Computed values

| compound | symmetry | case | observed | functional | remark | result |
|---|---|---|---|---|---|---|
| cubic RbBaBiInO6 | F-43m | - | - | G₀W₀@r2SCAN | - | reduction in band dispersion at EF by G₀W₀ corrections to r²SCAN 7 %; occupied band width W_occ (G0W0 starting from r²SCAN) 6.48 eV; G0W0 quasiparticle weight at the Fermi level (r2SCAN starting point) 0.44 |
| CuPd3O4 | Pnnm | temperature: 300 | - | Boltzmann equation in r2SCAN+U | without scattering by spins | r2SCAN+U direction-averaged lattice thermal conductivity κL at 300 K 54.5 W/mK; κ_lat along the lowest-conductivity axis (T = 300 K, BTE, r²SCAN+U) 52.32 W/mK; lattice thermal conductivity anisotropy κ_max/κ_min at 300 K (r2SCAN+U, BTE) 1.08 |
| Ag2SiO3 | Pca21 | temperature: 300 | - | Boltzmann equation in r2SCAN+rVV10 | - | mean phonon Γ/ω (r2SCAN+vdW, 300 K) 10.3 % |
| cubic Co2P | Fm-3m | (331) facet, no spin | - | PBEsol | - | surface energy σ 2.47 J m⁻² |
| orthorhombic Zn2BeO3 | Cmc2_1 | temperature: 300 | - | r2SCAN | - | max. principal κL (300 K, BTE, r2SCAN) 21.87 W/mK; r2SCAN-BTE orientationally averaged lattice thermal conductivity at 300 K in the isotopically pure limit 21.73 W/mK; relative weight of four-phonon processes in the scattering of heat-conducting phonons at 300 K (r2SCAN Boltzmann transport) 5.2 %; MFP below which phonons contribute 50% of κ_lat at 300 K (r²SCAN, BTE) 164.7 nm; lattice thermal conductivity κa at 300 K from r2SCAN BTE calculations 18.58 W/mK; κ_lat,b (300 K, BTE, r2SCAN) 20.95 W/mK |
| trigonal Lu4Cu3ZnSn4 | P3m1 | - | - | r2SCAN | - | bulk modulus 85 GPa |
| AgAlP2Se3S3 | P-3 | - | - | HSE06 | - | heat of formation -0.45 eV/atom |
| monoclinic MgGaAlSiN4 | Pc | - | - | r2SCAN+rVV10 | - | magnetization M 0.00 μB per atom |
| InTiS2 | P63/mmc | - | - | r2SCAN | - | density 4.54 g/cm^3; decomposition energy ΔEd (compound minus competing phases) 55 meV per atom; cohesive energy 4.40 eV/atom; DOS at EF 0.57 per eV per atom |
| tetragonal MgZn2As2 | I4_1/acd | - | - | r2SCAN+rVV10 | - | V/N 21.0 Å³ per atom |
| monoclinic Bi9Te | C2/m | no spin | - | r2SCAN+rVV10 | - | heat of formation -0.02 eV/atom |
| alpha-V2O5 | Pmmn | temperature: 300 | thermal conductivity 4.4 W/(m K) (298 K) | r2SCAN+U+rVV10 | - | highest directional κL at 300 K (vdW-corrected r²SCAN+U) 10.9 W/mK; average lattice thermal conductivity of the isotopically pure crystal at 300 K (BTE, r2SCAN+U) 7.05 W/mK; Γ_4ph/Γ_total of heat-carrying phonons at 300 K (r2SCAN+U, BTE) 12.0 %; phonon mean free path at 50% cumulative lattice thermal conductivity at 300 K (BTE, r2SCAN+U) 15.6 nm; BTE-calculated LTC along the a axis at 300 K using r2SCAN+U 6.49 W/mK; lattice contribution to the thermal conductivity along b at 300 K (Peierls–Boltzmann equation, r2SCAN with a Hubbard U correction) 10.89 W/mK |